Calculated properties

1. MgTiIrGa (No. 216): TM enthalpy of formation -0.58 eV per atom
2. Ge5SSeTe3 (No. 8), +2% biaxial strain in the (001) plane: HISS+SOC computed smallest valence-to-conduction band gap at the same k-point 1.287 eV, energy relative to the unstrained structure 3.331 meV atom⁻¹, average in-plane stress (tensile positive) 1.006 GPa
3. BaPb3S4 (No. 65): GLLB-SC (remark: doubtful) directional harmonic mean hole mass ⟨1/mh*⟩⁻¹ 0.211 m₀
4. MgIn2GeN4 (No. 121): r²SCAN+D3(BJ)-ATM computed band gap 1.27 eV
5. Ba2Ga2Al2Se7S (Cm): hybrid DFT (HSE06) computed band gap 2.97 eV
6. Y3HfAl8 (No. 156): BEEF-vdW V/N 19.5 Å³ per atom
7. BaSrIn2N2 (No. 74): PET-OMAD-S (machine-learned potential) G_Hill 30.92 GPa, E_Hill 78.11 GPa, maximum phonon frequency at Γ (simulation cell) 574.7 cm-1, mixing energy relative to SrInN and BaInN in the P4/nmm structure 18.56 meV atom⁻¹, νH 0.263, polycrystalline longitudinal sound velocity 3.968 km/s
8. Au6P3Te2Se (No. 8): DFT (r2SCAN) lowest zone-center optical phonon frequency (negative if imaginary) -33.36 cm-1